DFT results

| crystal | symmetry | case | method | result |
|---|---|---|---|---|
| NpMoO4(OH)2 | P-1, #2 | 237Np Mössbauer spectrum | r²SCAN | Np Mössbauer isomer shift with respect to NpAl2 -31 mm/s |
| KTbSnCl6 | P-31c | - | r2SCAN+rVV10 | hole effective mass m_h* in the (001) plane 17 m_0; m_h* (∥ c) 34 m_0 |
| CaLaTe2 | R-3m | - | r2SCAN+rVV10 | unscreened Drude plasma frequency ħω_p 3.62 eV; lowest principal unscreened plasma frequency 3.16 eV; lowest plasmon energy 1.33 eV; width Δ(ħω) of the transparency band above the plasmon 0.00 eV; solar absorptance of an opaque sample 67 %; visible light transmittance of a 10 nm film 81 % |
| RuPt7 | Fm-3m, #225 | - | r²SCAN | Fermi-level DOS projected onto Ru 4d orbitals (per eV per Ru atom) 1.36; Fermi-level DOS projected onto Pt 5d orbitals (per eV per Pt atom) 1.44 |